DFT results

Crystal	System	Functional	Remark	ML thickness (top atom of uncoated substrate to top atom of film, leaving out H) [Å]
bare monoclinic WO3(001)	ordered monolayer of the carboxylic acid C12H24O2 (R-COOH → RCOO* + H*, R = undecyl, H* on a surface anion), 3.69 molecules per nm², 2 per cell	rev-vdW-DF2	this kind of calculation missed its lab check; protons moved, so the layer isn't quite the equation's product	9.9